DFT results

| crystal | symmetry | theory | result |
|---|---|---|---|
| La3AsTe2 | Immm, No. 71 | r2SCAN+rVV10 | unscreened plasma energy of free electrons 4.06 eV; least unscreened plasma energy over polarisations 3.42 eV; lowest plasmon 1.50 eV; width of clear window above plasmon 0.00 eV; sunlight absorbed by an opaque piece 60 %; daylight through a 10 nm film 68 % |
| RhSe4 | P21/c | r2SCAN+rVV10 | unscreened plasma energy of free electrons 2.22 eV; least unscreened plasma energy over polarisations 0.88 eV; lowest plasmon 20.21 eV; sunlight absorbed by an opaque piece 59 %; daylight through a 10 nm film 26 %; width of hyperbolic range 0.09 eV |
| TiTaMo | Cm, No. 8 | r²SCAN | unscreened plasma energy of free electrons 4.10 eV; least unscreened plasma energy over polarisations 3.88 eV; lowest plasmon 10.43 eV; plasmonic quality −ε1/ε2 at 633 nm 0.05; sunlight absorbed by an opaque piece 37 %; daylight through a 10 nm film 21 % |
| MgAg2Bi | P4/mmm | r²SCAN | unscreened plasma energy of free electrons 5.35 eV; least unscreened plasma energy over polarisations 3.93 eV; lowest plasmon 10.54 eV; plasmonic quality −ε1/ε2 at 633 nm 0.17; sunlight absorbed by an opaque piece 35 %; daylight through a 10 nm film 12 % |
| ZrFe4Cu | F-43m | r²SCAN | unscreened plasma energy of free electrons 3.25 eV; lowest plasmon 10.75 eV; plasmonic quality −ε1/ε2 at 633 nm 0.20; sunlight absorbed by an opaque piece 38 %; daylight through a 10 nm film 21 %; mean interband ε2 from 800 to 2500 nm 57 |
| Pt8GaAl2 | Immm, No. 71 | r²SCAN | unscreened plasma energy of free electrons 4.38 eV; least unscreened plasma energy over polarisations 4.00 eV; lowest plasmon 18.56 eV; plasmonic quality −ε1/ε2 at 633 nm 0.16; sunlight absorbed by an opaque piece 36 %; daylight through a 10 nm film 19 % |
| La2Rh5Ge4 | Fmmm, No. 69 | r²SCAN | unscreened plasma energy of free electrons 3.44 eV; least unscreened plasma energy over polarisations 2.41 eV; lowest plasmon 12.58 eV; sunlight absorbed by an opaque piece 46 %; daylight through a 10 nm film 30 %; width of hyperbolic range 0.00 eV |
| Ca2LaSnO | P4/mmm, No. 123 | r²SCAN | unscreened plasma energy of free electrons 3.09 eV; least unscreened plasma energy over polarisations 3.03 eV; lowest plasmon 8.51 eV; sunlight absorbed by an opaque piece 60 %; daylight through a 10 nm film 37 %; width of hyperbolic range 0.00 eV |
| SrMg2Al2 | I4/mmm, No. 139 | r²SCAN | unscreened plasma energy of free electrons 4.93 eV; least unscreened plasma energy over polarisations 4.67 eV; lowest plasmon 11.31 eV; plasmonic quality −ε1/ε2 at 633 nm 0.50; sunlight absorbed by an opaque piece 40 %; daylight through a 10 nm film 31 % |
| ZrPd5 | C2/m | r²SCAN | unscreened plasma energy of free electrons 4.19 eV; least unscreened plasma energy over polarisations 3.46 eV; lowest plasmon 8.84 eV; sunlight absorbed by an opaque piece 41 %; daylight through a 10 nm film 16 %; width of hyperbolic range 0.00 eV |
| Ba2Pd2Al3 | C2/m, No. 12 | r²SCAN | unscreened plasma energy of free electrons 3.65 eV; least unscreened plasma energy over polarisations 2.66 eV; lowest plasmon 10.48 eV; plasmonic quality −ε1/ε2 at 633 nm 0.28; sunlight absorbed by an opaque piece 44 %; daylight through a 10 nm film 37 % |
| Pt2RhIn | I4/mmm, No. 139 | r²SCAN | unscreened plasma energy of free electrons 5.21 eV; least unscreened plasma energy over polarisations 5.13 eV; lowest plasmon 20.63 eV; plasmonic quality −ε1/ε2 at 633 nm 0.12; sunlight absorbed by an opaque piece 37 %; daylight through a 10 nm film 18 % |
| NiPd2Pt2 | I4/mmm | r²SCAN | unscreened plasma energy of free electrons 6.66 eV; least unscreened plasma energy over polarisations 5.78 eV; lowest plasmon 23.49 eV; plasmonic quality −ε1/ε2 at 633 nm 0.92; sunlight absorbed by an opaque piece 24 %; daylight through a 10 nm film 21 % |
| Co8Cu | I4/mmm | r²SCAN | unscreened plasma energy of free electrons 6.99 eV; least unscreened plasma energy over polarisations 6.89 eV; lowest plasmon 12.04 eV; plasmonic quality −ε1/ε2 at 633 nm 0.52; sunlight absorbed by an opaque piece 29 %; daylight through a 10 nm film 23 % |
| Sc2AgAu2Zn3 | P-4m2, No. 115 | r²SCAN | unscreened plasma energy of free electrons 4.95 eV; least unscreened plasma energy over polarisations 4.80 eV; lowest plasmon 12.53 eV; plasmonic quality −ε1/ε2 at 633 nm 0.88; sunlight absorbed by an opaque piece 37 %; daylight through a 10 nm film 42 % |
| Ca2Zn2Ge | C2/m, No. 12 | r²SCAN | unscreened plasma energy of free electrons 3.07 eV; least unscreened plasma energy over polarisations 2.36 eV; lowest plasmon 12.35 eV; sunlight absorbed by an opaque piece 49 %; daylight through a 10 nm film 28 %; width of hyperbolic range 0.00 eV |